formula & space group & case & functional & remark & result \\
\hline
Cu5PO4Te & P4/nmm & - & DFT-HSE06 & - & computed band gap 1.99 eV \\
Mg4Pd3Cd & R-3m & at the lattice parameters of Mg4Pd3Zn & DFT-r2SCAN & - & K_0 107 GPa \\
β-O & R-3m & -2% biaxial strain in the (0001) plane & r²SCAN+D3(BJ)+SOC & - & magnetization M 1.00 μB per atom \\
CoNi2Zn & P4/mmm & - & DFT-PBEsol & - & volume 11.0 Å3/atom \\
TiNi2In & P4/mmm & - & PET-OMat-S (machine-learned potential) & - & minimum optical phonon frequency ω_min at the Γ point (imaginary modes negative) 106.5 1/cm \\
CuAlTe2 & Pm & - & DFT (LDA) & - & hole effective mass (harmonic mean over directions) 0.295 m0 \\
Pt2Ir3Al5 & P4/mmm & - & mBEEF & doubtful: it includes the strain energy of another functional's geometry & enthalpy of formation -1.10 eV per atom \\
Lu2Cu2SrPbS6 & Amm2 & -1.5% uniaxial strain along [100] & HISS & - & computed band gap 2.98 eV \\
Ca2AlNbO6 & Fm-3m & - & SevenNet-l3i5 (machine-learned potential) & - & K_0 176 GPa \\
Ca3Al3Sn2VO14 & P321 & - & DFT-HSE06 & - & computed band gap 3.30 eV \\
LaZrAgN & Cmcm & (100) in-plane biaxial strain of +2% & SCAN & - & near-Fermi-level density of states (DOS, window half-width ≈ 0.2 eV) 0.517 states/eV per atom \\
PtCuF4 & Immm & - & WC & - & volume 13.0 Å3/atom \\